| Formula | Space group | Theory | Result |
|---|---|---|---|
| TaNb2Si2 | P4/mbm | SOGGA11 | density of states within about 0.2 eV of the Fermi energy 0.595 states/eV per atom |
| MgSc₂Ti | P4/mmm, no. 123 | vdW-DF3-opt2 | density of states within about 0.2 eV of the Fermi energy 1.091 states/eV per atom; ⟨vF⟩ 1.877 10⁵ m/s |
| Ti | P6/mmm, no. 191 | r2SCAN | density of states within about 0.2 eV of the Fermi energy 0.841 states/eV per atom; ⟨vF⟩ 2.153 10⁵ m/s |
| Pd₅Ni | P4/mmm, no. 123 | OFR2 | density of states within about 0.2 eV of the Fermi energy 1.454 states/eV per atom; spin polarization near the Fermi level -38.47 %; highest spin magnetic moment among all atomic sites 0.951 μB |
| Zr3C2 | P-3m1 | HSE06 | density of states within about 0.2 eV of the Fermi energy 0.425 states/eV per atom |
| RuRh₃Pt₄ | P4/mmm, no. 123 | WC | density of states within about 0.2 eV of the Fermi energy 1.289 states/eV per atom |
| NbW₂S₄Te₂ | Cm, no. 8 | rVV10 | density of states within about 0.2 eV of the Fermi energy 0.423 states/eV per atom; arithmetic mean of the Voigt and Reuss shear moduli 30.03 GPa; isotropic Young's modulus in the Voigt–Reuss–Hill (VRH) scheme 74.70 GPa; Poisson's ratio νH in the Hill approximation 0.244 |
| MoCu2Ni | P4/mmm | WC | density of states within about 0.2 eV of the Fermi energy 1.497 states/eV per atom; ⟨vF⟩ 2.448 10⁵ m/s |
| KAg₂Sb | Fm3̄m, no. 225 | r2SCAN | density of states within about 0.2 eV of the Fermi energy 0.112 states/eV per atom |
| Sn₂Ge₅C | Cmm2, no. 35 | HSE06 | density of states within about 0.2 eV of the Fermi energy 0.068 states/eV per atom |
| Fe₃CoNi₂Ge₂ | Fmmm, no. 69 | PBEsol | density of states within about 0.2 eV of the Fermi energy 0.885 states/eV per atom; spin polarization near the Fermi level -62.64 %; arithmetic mean of the Voigt and Reuss shear moduli 77.60 GPa; isotropic Young's modulus in the Voigt–Reuss–Hill (VRH) scheme 207.1 GPa; highest spin magnetic moment among all atomic sites 2.200 μB; Poisson's ratio νH in the Hill approximation 0.334 |
| Si₅C₂Ge₂Sn | R3m, no. 160 | optB88-vdW | density of states within about 0.2 eV of the Fermi energy 0.170 states/eV per atom |